Calculated properties

When a neutral Te monovacancy (site 1 of 4) in TiMo$_{3}$Te$_{8}$ (P$\bar{6}$m2, #187) (relative to the pure elements, supercell of 36 atoms) is calculated with r²SCAN+rVV10, the defect formation energy is 2.5 eV.
We ran DFT-PBEsol on a neutral C monovacancy in Zr$_{3}$CN (R3m, #160) (relative to the pure elements, supercell of 35 atoms) and found that its defect formation energy is 2.4 eV.
When neutral interstitial Se in K$_{2}$B$_{2}$Se$_{7}$ (P$\bar{1}$, #2) (relative to the pure elements, supercell of 44 atoms) is calculated with MACE-MPA-0 (machine-learned potential), the defect formation energy is 0.9 eV.
We ran DFT-HSE06 on a neutral Cu monovacancy in SrScCuTe$_{3}$ (Cmcm, #63) (relative to the pure elements, supercell of 36 atoms) (remark: doubtful: it includes the strain energy of another functional's geometry) and found that its defect formation energy is 1.0 eV.
We ran optB88-vdW on a neutral Pd antisite on the Bi site in Ti$_{2}$Pd$_{2}$GaBi (I$\bar{4}$2d, #122) (relative to the pure elements, supercell of 24 atoms) (remark: doubtful: it includes the strain energy of another functional's geometry) and found that its defect formation energy is 1.1 eV.
We ran DFT-HSE06 on a neutral Si monovacancy (site 4 of 4) in SnSi$_{4}$ (Imma, #74) (supercell of 50 atoms, under silicon-rich conditions) (remark: doubtful: it includes the strain energy of another functional's geometry) and found that its defect formation energy is 2.5 eV.
We ran DFT (LDA) on a neutral In-on-P antisite (next to 3 Al and 1 In) in InAl3P2Sb2 (P3m1) (32-atom cell, from the pure elements) (remark: doubtful: it includes the strain energy of another functional's geometry) and found that its defect formation energy is 2.3 eV.
We ran DFT-HSE06 on a neutral Mo-on-Ni antisite in SrMoNiP2 (I-4m2) (25-atom cell, from the pure elements) (remark: doubtful: it includes the strain energy of another functional's geometry) and found that its defect formation energy is 1.3 eV.